Calculated properties

Task: estimate the PBEsol result for LaTi2SnC (lanthanum titanium tin carbide) [P4/mmm].
Answer: elastic stiffness coefficient c13 33.27 GPa, elastic stiffness coefficient c33 199.8 GPa, elastic stiffness coefficient c44 23.73 GPa, largest local spin magnetic moment μ_spin 0.274 Bohr magnetons, ν_VRH 0.300 and polycrystalline longitudinal sound velocity 5.213 km s⁻¹

Q: What does r2SCAN give for Ba3STe2 [P-3m1]?
A: The elastic stiffness coefficient c13 is 25.21 GPa, the elastic stiffness coefficient c33 is 52.84 GPa, the elastic stiffness coefficient c44 is 27.53 GPa, the ν_VRH is 0.258, the polycrystalline longitudinal sound velocity is 3.553 km s⁻¹ and the aggregate shear-wave velocity VS is 2.028 km s⁻¹.

Q: What does PBEsol give for SrSiAs2 [I-42d]?
A: The elastic stiffness coefficient c13 is 31.25 GPa, the elastic stiffness coefficient c33 is 46.61 GPa, the elastic stiffness coefficient c44 is 17.66 GPa, the ν_VRH is 0.321, the polycrystalline longitudinal sound velocity is 4.124 km s⁻¹ and the aggregate shear-wave velocity VS is 2.117 km s⁻¹.

Q: What does PBEsol give for zinc silicon nitride [R-3m]?
A: The elastic stiffness coefficient c13 is 103.1 GPa, the elastic stiffness coefficient c33 is 502.2 GPa, the elastic stiffness coefficient c44 is 64.96 GPa, the ν_VRH is 0.285, the polycrystalline longitudinal sound velocity is 8.442 km s⁻¹ and the aggregate shear-wave velocity VS is 4.629 km s⁻¹.

Q: What does r2SCAN give for In2BiSe (indium bismuth selenide) [R-3m]?
A: The elastic stiffness coefficient c13 is 42.96 GPa, the elastic stiffness coefficient c33 is 68.20 GPa, the elastic stiffness coefficient c44 is 23.68 GPa, the ν_VRH is 0.354, the polycrystalline longitudinal sound velocity is 3.088 km s⁻¹ and the aggregate shear-wave velocity VS is 1.467 km s⁻¹.

Q: What does HSE06 give for Sc2TiGaO (scandium titanium gallium oxide) [P4/mmm]?
A: The elastic stiffness coefficient c13 is 71.31 GPa, the elastic stiffness coefficient c33 is 244.5 GPa, the elastic stiffness coefficient c44 is 57.28 GPa, the largest local spin magnetic moment μ_spin is 0.810 Bohr magnetons, the ν_VRH is 0.256 and the polycrystalline longitudinal sound velocity is 6.499 km s⁻¹.

Task: estimate the HSE12s result for the Zr-Ir-Pt compound ZrIr2Pt [P4/mmm].
Answer: elastic stiffness coefficient c13 205.2 GPa, elastic stiffness coefficient c33 470.3 GPa, elastic stiffness coefficient c44 219.3 GPa, ν_VRH 0.241, polycrystalline longitudinal sound velocity 5.439 km s⁻¹ and aggregate shear-wave velocity VS 3.176 km s⁻¹

Q: What does PBEsol give for the Ir-Co compound IrCo4 [R-3m]?
A: The elastic stiffness coefficient c13 is 123.6 GPa, the elastic stiffness coefficient c33 is 450.7 GPa, the elastic stiffness coefficient c44 is 109.3 GPa, the largest local spin magnetic moment μ_spin is 1.734 Bohr magnetons, the ν_VRH is 0.276 and the polycrystalline longitudinal sound velocity is 5.811 km s⁻¹.

Task: estimate the HISS+SOC result for KCuC2 (potassium copper carbide) [P4/mmm].
Answer: elastic stiffness coefficient c13 0.86 GPa, elastic stiffness coefficient c33 323.4 GPa, elastic stiffness coefficient c44 2.31 GPa and ν_VRH 0.287

Q: What does PBEsol give for the Ta-Ru-Ni-Sn compound Ta2RuNiSn2 [I-42d]?
A: The elastic stiffness coefficient c13 is 120.8 GPa, the elastic stiffness coefficient c33 is 279.0 GPa, the elastic stiffness coefficient c44 is 76.85 GPa, the ν_VRH is 0.305, the polycrystalline longitudinal sound velocity is 4.930 km s⁻¹ and the aggregate shear-wave velocity VS is 2.609 km s⁻¹.

Q: What does PBEsol give for W2GaC (tungsten gallium carbide) [R3m]?
A: The elastic stiffness coefficient c13 is 219.8 GPa, the elastic stiffness coefficient c33 is 366.1 GPa, the elastic stiffness coefficient c44 is 140.2 GPa, the ν_VRH is 0.314, the polycrystalline longitudinal sound velocity is 4.856 km s⁻¹ and the aggregate shear-wave velocity VS is 2.530 km s⁻¹.

Task: estimate the PBEsol result for MgCdZn3O5 [R3m].
Answer: elastic stiffness coefficient c13 91.74 GPa, elastic stiffness coefficient c33 226.6 GPa, elastic stiffness coefficient c44 23.61 GPa, ν_VRH 0.384, polycrystalline longitudinal sound velocity 5.603 km s⁻¹ and aggregate shear-wave velocity VS 2.433 km s⁻¹

Q: What does PBEsol give for the Ca-Y-Pt compound CaYPt2 [P4/mmm]?
A: The elastic stiffness coefficient c13 is 64.62 GPa, the elastic stiffness coefficient c33 is 129.5 GPa, the elastic stiffness coefficient c44 is 39.36 GPa, the Drude ħω_p (rms average over x, y and z) is 6.057 eV, the intraband plasma energy for polarisation parallel to the basal plane is 6.017 eV and the bare c-axis plasma frequency ωp,c is 6.136 eV.

Task: estimate the PBEsol result for CuAlSnS4 (copper aluminum tin sulfide) [I-4].
Answer: elastic stiffness coefficient c13 34.74 GPa, elastic stiffness coefficient c33 64.86 GPa, elastic stiffness coefficient c44 35.14 GPa, ν_VRH 0.260, polycrystalline longitudinal sound velocity 4.489 km s⁻¹ and aggregate shear-wave velocity VS 2.557 km s⁻¹

Q: What does PBEsol give for Cs2SCl4Br2 [I4/mmm]?
A: The elastic stiffness coefficient c13 is 8.06 GPa, the elastic stiffness coefficient c33 is 15.77 GPa, the elastic stiffness coefficient c44 is 7.58 GPa, the ν_VRH is 0.260, the polycrystalline longitudinal sound velocity is 2.369 km s⁻¹ and the aggregate shear-wave velocity VS is 1.350 km s⁻¹.

Task: estimate the r2SCAN result for IrRh [R-3m].
Answer: elastic stiffness coefficient c13 168.1 GPa, elastic stiffness coefficient c33 640.5 GPa, elastic stiffness coefficient c44 180.8 GPa, ν_VRH 0.248, polycrystalline longitudinal sound velocity 5.864 km s⁻¹ and aggregate shear-wave velocity VS 3.396 km s⁻¹